| Crystal | Space group | Functional | Result |
|---|---|---|---|
| SrLaAgSe2S | Cmcm, No. 63 | r2SCAN+rVV10 | 4d-projected electron count per Ag site in the occupied bands 9.8; barycentre of the filled part of the Ag 4d band referenced to the valence band edge Ev -3.81 eV; 5d-projected electron count per La site in the occupied bands 1.9; 4f-projected electron count per La site in the occupied bands 0.2; barycentre of the filled part of the La 4f band referenced to the valence band edge Ev -1.21 eV; 4p-projected electron count per Se site in the occupied bands 4.9 |
| C14H17N3O2 | C2, No. 5 | r2SCAN+rVV10 | 2p-projected electron count per C site in the occupied bands 2.9; barycentre of the filled part of the C 2p band referenced to the valence band edge Ev -4.80 eV; 1s-projected electron count per H site in the occupied bands 0.7; barycentre of the filled part of the H 1s band referenced to the valence band edge Ev -5.20 eV; 2p-projected electron count per O site in the occupied bands 4.6; barycentre of the filled part of the O 2p band referenced to the valence band edge Ev -3.77 eV |
| Hg3ZrSe2Br6 | P21/c | r2SCAN+rVV10 | 5d-projected electron count per Hg site in the occupied bands 9.9; barycentre of the filled part of the Hg 5d band referenced to the valence band edge Ev -5.89 eV; 4d-projected electron count per Zr site in the occupied bands 2.5; 4p-projected electron count per Se site in the occupied bands 4.6; barycentre of the filled part of the Se 4p band referenced to the valence band edge Ev -2.20 eV; 4p-projected electron count per Br site in the occupied bands 5.5 |
| Nb5Si3B | P63/mcm | r²SCAN | 4d-projected electron count per Nb site in the occupied bands 4.3; occupied Nb 4d band centre relative to EF -2.98 eV; 3p-projected electron count per Si site in the occupied bands 2.8; occupied Si 3p band centre relative to EF -3.75 eV; 2p-projected electron count per B site in the occupied bands 2.3; occupied B 2p band centre relative to EF -3.57 eV |
| Ag5TeO5 | C2/m, No. 12 | r²SCAN | 4d-projected electron count per Ag site in the occupied bands 9.8; occupied Ag 4d band centre relative to EF -3.50 eV; 5s-projected electron count per Te site in the occupied bands 0.7; occupied Te 5s band centre relative to EF -11.13 eV; 5p-projected electron count per Te site in the occupied bands 1.2; occupied Te 5p band centre relative to EF -7.16 eV |
| Sr2Ir3InGa4 | P-4m2 | r²SCAN | 5d-projected electron count per Ir site in the occupied bands 8.2; occupied Ir 5d band centre relative to EF -2.38 eV; 5s-projected electron count per In site in the occupied bands 1.0; occupied In 5s band centre relative to EF -6.64 eV; 5p-projected electron count per In site in the occupied bands 2.3; occupied In 5p band centre relative to EF -3.72 eV |
| Cu3TaNbO8 | P1, No. 1 | r2SCAN+U | 3d-projected electron count per Cu site in the occupied bands 9.2; barycentre of the filled part of the Cu 3d band referenced to the valence band edge Ev -3.32 eV; 5d-projected electron count per Ta site in the occupied bands 2.3; barycentre of the filled part of the Ta 5d band referenced to the valence band edge Ev -3.99 eV; 4d-projected electron count per Nb site in the occupied bands 2.5; barycentre of the filled part of the Nb 4d band referenced to the valence band edge Ev -4.02 eV |
| CaFeRuAs2 | I-4m2, No. 119 | r²SCAN | 4p-projected electron count per As site in the occupied bands 3.9; occupied As 4p band centre relative to EF -4.22 eV |
| Pd8Se | I4/mmm, No. 139 | r²SCAN | 4d-projected electron count per Pd site in the occupied bands 9.3; occupied Pd 4d band centre relative to EF -2.51 eV; 4p-projected electron count per Se site in the occupied bands 4.0; occupied Se 4p band centre relative to EF -5.41 eV |
| cubic perovskite CsHgCl3 | - | r2SCAN+rVV10 | 5p-projected electron count per Cs site in the occupied bands 6.0; occupied Cs 5p band centre relative to EF -6.72 eV; 5d-projected electron count per Hg site in the occupied bands 10; occupied Hg 5d band centre relative to EF -5.81 eV; 3p-projected electron count per Cl site in the occupied bands 5.7; occupied Cl 3p band centre relative to EF -1.95 eV |
| AgGe2SiP4 | Fmm2 | r²SCAN | 3p-projected electron count per P site in the occupied bands 3.7; occupied P 3p band centre relative to EF -4.49 eV |
| Hf2MnNi9 | P4/mmm, No. 123 | r²SCAN | 5d-projected electron count per Hf site in the occupied bands 3.3; occupied Hf 5d band centre relative to EF -3.27 eV; 3d-projected electron count per Mn site in the occupied bands 5.6; occupied Mn 3d band centre relative to EF -2.67 eV; 3d-projected electron count per Ni site in the occupied bands 8.8; occupied Ni 3d band centre relative to EF -2.07 eV |
| In2PaBr6 | P21/c | r2SCAN+rVV10 | 4p-projected electron count per Br site in the occupied bands 5.2; barycentre of the filled part of the Br 4p band referenced to the valence band edge Ev -3.53 eV |
| La3Ru2Ga9 | Immm, No. 71 | r²SCAN | 4s-projected electron count per Ga site in the occupied bands 1.0; occupied Ga 4s band centre relative to EF -6.76 eV; 4p-projected electron count per Ga site in the occupied bands 2.0; occupied Ga 4p band centre relative to EF -3.20 eV |
| K3MoO4F | Pnma | r²SCAN | 3p-projected electron count per K site in the occupied bands 6.0; barycentre of the filled part of the K 3p band referenced to the valence band edge Ev -10.44 eV; 4d-projected electron count per Mo site in the occupied bands 3.5; barycentre of the filled part of the Mo 4d band referenced to the valence band edge Ev -2.92 eV; 2p-projected electron count per O site in the occupied bands 4.9; barycentre of the filled part of the O 2p band referenced to the valence band edge Ev -1.22 eV |
| Ca3Ta3NbN8 | R-3m, No. 166 | r²SCAN | 5d-projected electron count per Ta site in the occupied bands 2.8; occupied Ta 5d band centre relative to EF -5.10 eV; 4d-projected electron count per Nb site in the occupied bands 3.0; occupied Nb 4d band centre relative to EF -5.23 eV; 2p-projected electron count per N site in the occupied bands 4.3; occupied N 2p band centre relative to EF -4.48 eV |
| Ba2MgAu7 | P-4m2, No. 115 | r²SCAN | 5p-projected electron count per Ba site in the occupied bands 6.0; occupied Ba 5p band centre relative to EF -13.77 eV; 5d-projected electron count per Au site in the occupied bands 9.8; occupied Au 5d band centre relative to EF -4.38 eV |
| Ba2Sn3S8 | C2/m, No. 12 | r2SCAN+rVV10 | 5p-projected electron count per Ba site in the occupied bands 6.0; barycentre of the filled part of the Ba 5p band referenced to the valence band edge Ev -11.93 eV; 5s-projected electron count per Sn site in the occupied bands 1.2; barycentre of the filled part of the Sn 5s band referenced to the valence band edge Ev -7.71 eV; 5p-projected electron count per Sn site in the occupied bands 2.0; 3p-projected electron count per S site in the occupied bands 4.8 |
| Rb2PbCoF6 | C2/m, No. 12 | r2SCAN+U | 4p-projected electron count per Rb site in the occupied bands 6.0; barycentre of the filled part of the Rb 4p band referenced to the valence band edge Ev -9.64 eV; 6s-projected electron count per Pb site in the occupied bands 1.9; barycentre of the filled part of the Pb 6s band referenced to the valence band edge Ev -5.46 eV; 6p-projected electron count per Pb site in the occupied bands 0.7; barycentre of the filled part of the Pb 6p band referenced to the valence band edge Ev -4.59 eV |
| C12H14MoO3Si | P-1, No. 2 | r2SCAN+rVV10 | 2p-projected electron count per C site in the occupied bands 2.9; barycentre of the filled part of the C 2p band referenced to the valence band edge Ev -4.87 eV; 2p-projected electron count per O site in the occupied bands 4.5; barycentre of the filled part of the O 2p band referenced to the valence band edge Ev -5.88 eV |
| PbB12H12 | P31c, No. 159 | r²SCAN | 1s-projected electron count per H site in the occupied bands 0.9; barycentre of the filled part of the H 1s band referenced to the valence band edge Ev -2.59 eV |
| Zr4GaSnN2 | P-6m2 | r²SCAN | 4d-projected electron count per Zr site in the occupied bands 2.8; occupied Zr 4d band centre relative to EF -2.97 eV; 4s-projected electron count per Ga site in the occupied bands 1.2; occupied Ga 4s band centre relative to EF -6.19 eV; 4p-projected electron count per Ga site in the occupied bands 2.2; occupied Ga 4p band centre relative to EF -2.38 eV |
| ordered In0.5Ga0.5Br2 | P2/c, No. 13 | r2SCAN+rVV10 | 5s-projected electron count per In site in the occupied bands 2.0; barycentre of the filled part of the In 5s band referenced to the valence band edge Ev -2.00 eV; 5p-projected electron count per In site in the occupied bands 0.8; 4s-projected electron count per Ga site in the occupied bands 0.9; barycentre of the filled part of the Ga 4s band referenced to the valence band edge Ev -7.79 eV; 4p-projected electron count per Ga site in the occupied bands 1.6 |
| Sr6Pd2Pt | Pnnm, No. 58 | r²SCAN | 4d-projected electron count per Pd site in the occupied bands 9.8; occupied Pd 4d band centre relative to EF -2.74 eV; 5d-projected electron count per Pt site in the occupied bands 9.6; occupied Pt 5d band centre relative to EF -2.89 eV |
| nickel gallium oxide (NiGa2O4) | R3m, No. 160 | r2SCAN+U | 3d-projected electron count per Ni site in the occupied bands 8.2; barycentre of the filled part of the Ni 3d band referenced to the valence band edge Ev -2.76 eV; 4s-projected electron count per Ga site in the occupied bands 0.5; barycentre of the filled part of the Ga 4s band referenced to the valence band edge Ev -6.58 eV; 4p-projected electron count per Ga site in the occupied bands 0.7; barycentre of the filled part of the Ga 4p band referenced to the valence band edge Ev -4.63 eV |
| TlIn2GaSe4 | I222, No. 23 | r2SCAN+rVV10 | 6s-projected electron count per Tl site in the occupied bands 1.8; barycentre of the filled part of the Tl 6s band referenced to the valence band edge Ev -5.00 eV; 6p-projected electron count per Tl site in the occupied bands 1.0; 5s-projected electron count per In site in the occupied bands 1.4; barycentre of the filled part of the In 5s band referenced to the valence band edge Ev -4.38 eV; 5p-projected electron count per In site in the occupied bands 1.3 |
| Zr2PtGa8 | P4/mmm | r²SCAN | 4d-projected electron count per Zr site in the occupied bands 3.3; occupied Zr 4d band centre relative to EF -2.99 eV; 5d-projected electron count per Pt site in the occupied bands 8.9; occupied Pt 5d band centre relative to EF -4.97 eV; 4s-projected electron count per Ga site in the occupied bands 1.1; occupied Ga 4s band centre relative to EF -7.05 eV |
| CsTlCuCl4 | P21/m | r2SCAN+U+rVV10 | 5p-projected electron count per Cs site in the occupied bands 6.0; barycentre of the filled part of the Cs 5p band referenced to the valence band edge Ev -6.60 eV; 6s-projected electron count per Tl site in the occupied bands 1.9; barycentre of the filled part of the Tl 6s band referenced to the valence band edge Ev -2.93 eV; 6p-projected electron count per Tl site in the occupied bands 0.8; 3d-projected electron count per Cu site in the occupied bands 9.3 |
| Sc2CoSn6 | Cmmm | r²SCAN | 3d-projected electron count per Sc site in the occupied bands 1.9; occupied Sc 3d band centre relative to EF -1.61 eV; 3d-projected electron count per Co site in the occupied bands 8.1; occupied Co 3d band centre relative to EF -1.34 eV; 5s-projected electron count per Sn site in the occupied bands 1.4; occupied Sn 5s band centre relative to EF -7.40 eV |
| C14H12B2F8N2O2 | P21/c, No. 14 | r2SCAN+rVV10 | 2p-projected electron count per C site in the occupied bands 2.7; barycentre of the filled part of the C 2p band referenced to the valence band edge Ev -4.71 eV; 1s-projected electron count per H site in the occupied bands 0.7; barycentre of the filled part of the H 1s band referenced to the valence band edge Ev -5.06 eV; 2p-projected electron count per B site in the occupied bands 0.8; barycentre of the filled part of the B 2p band referenced to the valence band edge Ev -5.13 eV |
| Na3Bi3US8 | R-3m, No. 166 | r2SCAN+rVV10 | 6s-projected electron count per Bi site in the occupied bands 2.0; barycentre of the filled part of the Bi 6s band referenced to the valence band edge Ev -10.62 eV; 6p-projected electron count per Bi site in the occupied bands 2.1; 6d-projected electron count per U site in the occupied bands 2.4; 5f-projected electron count per U site in the occupied bands 2.9; barycentre of the filled part of the U 5f band referenced to the valence band edge Ev -0.74 eV |
| MoSi | P4/nmm, No. 129 | r²SCAN | 4d-projected electron count per Mo site in the occupied bands 5.4; occupied Mo 4d band centre relative to EF -2.79 eV; 3p-projected electron count per Si site in the occupied bands 2.6; occupied Si 3p band centre relative to EF -4.32 eV |